We ran r²SCAN+rVV10 on LaAlO₃(110) (Pm3̄m) (distorted by relaxation) grown on SrRuO₃(100) (Pnma) (remark: an idealized interface; this method failed its lab check) and found that its inverse interface capacitance with relaxed ions is 1.2 m²/F and its added equivalent oxide thickness with relaxed ions is 0.4 Å. When AlN(101̄0) (P6₃mc) grown on RuO₂(110) (P4₂/mnm) is calculated with r²SCAN+rVV10 (remark: an idealized interface; this method failed its lab check), the inverse interface capacitance with relaxed ions is 0.0 m²/F and the added equivalent oxide thickness with relaxed ions is 0.0 Å. When La₂SiO₅(010) (P2₁/c) grown on HfN(100) (Fm3̄m) is calculated with r²SCAN+rVV10 (remark: an idealized interface; this method failed its lab check), the inverse interface capacitance with relaxed ions is -1.4 m²/F and the added equivalent oxide thickness with relaxed ions is -0.5 Å. When epitaxial SrZr0.75Ti0.25O3 on Ge(001), with 4 added O atoms is calculated with r²SCAN+rVV10 (remark: it rests on a soft mode; an idealized interface; not checked against measurements), the inverse interface capacitance with relaxed ions is 8.7 m²/F and the added equivalent oxide thickness with relaxed ions is 3.0 Å. We ran r²SCAN+rVV10 on MgF₂(100) (P4₂/mnm) grown on RuO₂(100) (P4₂/mnm) (remark: an idealized interface; this method failed its lab check) and found that its inverse interface capacitance with relaxed ions is 2.3 m²/F and its added equivalent oxide thickness with relaxed ions is 0.8 Å. When CaF₂(110) (Fm3̄m) grown on Pd(110) (Fm3̄m) is calculated with r²SCAN+rVV10 (remark: an idealized interface; this method failed its lab check), the inverse interface capacitance with relaxed ions is 0.5 m²/F and the added equivalent oxide thickness with relaxed ions is 0.2 Å. We ran r²SCAN+rVV10 on Cmc21 Si2N2O(100) on P4/mmm TiAl(101) (remark: an idealized interface; this method failed its lab check) and found that its inverse interface capacitance with relaxed ions is -2.3 m²/F and its added equivalent oxide thickness with relaxed ions is -0.8 Å. We ran r²SCAN+rVV10 on HfSiO₄(101) (I4₁/amd) grown on W(110) (Im3̄m) (remark: an idealized interface; this method failed its lab check) and found that its inverse interface capacitance with relaxed ions is -0.3 m²/F and its added equivalent oxide thickness with relaxed ions is -0.1 Å. We ran r²SCAN+rVV10 on Zr₃GeO₈(001) (I4̄2m) grown on TaC(100) (Fm3̄m) (remark: an idealized interface; this method failed its lab check) and found that its inverse interface capacitance with relaxed ions is -0.5 m²/F and its added equivalent oxide thickness with relaxed ions is -0.2 Å. When ScAlN₂(110) (Pmc2₁) grown on Cu(110) (Fm3̄m) is calculated with r²SCAN+rVV10 (remark: an idealized interface; this method failed its lab check), the inverse interface capacitance with relaxed ions is 0.0 m²/F and the added equivalent oxide thickness with relaxed ions is 0.0 Å. When La₂O₃(0001) (P3̄m1) grown on ZrN(100) (Fm3̄m) is calculated with r²SCAN+rVV10 (remark: an idealized interface; this method failed its lab check), the inverse interface capacitance with relaxed ions is 0.5 m²/F and the added equivalent oxide thickness with relaxed ions is 0.2 Å. When LaAlO₃(101̄4) (R3̄c) (distorted by relaxation) grown on RuO₂(100) (P4₂/mnm) is calculated with r²SCAN+rVV10 (remark: an idealized interface; this method failed its lab check), the inverse interface capacitance with relaxed ions is 1.1 m²/F and the added equivalent oxide thickness with relaxed ions is 0.4 Å. When La₂SiO₅(100) (P2₁/c) grown on WSi₂(001) (I4/mmm) is calculated with r²SCAN+rVV10 (remark: an idealized interface; this method failed its lab check), the inverse interface capacitance with relaxed ions is 0.3 m²/F and the added equivalent oxide thickness with relaxed ions is 0.1 Å. We ran r²SCAN+rVV10 on La₂Hf₂O₇(110) (Fd3̄m) grown on Pt(110) (Fm3̄m) (remark: an idealized interface; this method failed its lab check) and found that its inverse interface capacitance with relaxed ions is 2.5 m²/F and its added equivalent oxide thickness with relaxed ions is 0.9 Å. We ran r²SCAN+rVV10 on La₂Zr₂O₇(110) (Fd3̄m) grown on RuAl(110) (Pm3̄m) (remark: an idealized interface; this method failed its lab check) and found that its inverse interface capacitance with relaxed ions is 1.9 m²/F and its added equivalent oxide thickness with relaxed ions is 0.6 Å. When a-SiO₂ grown on 3C-SiC(001), slab 3 of 3 is calculated with r²SCAN+rVV10 (remark: an idealized interface; not checked against measurements), the inverse interface capacitance with relaxed ions is 7.0 m²/F and the added equivalent oxide thickness with relaxed ions is 2.4 Å.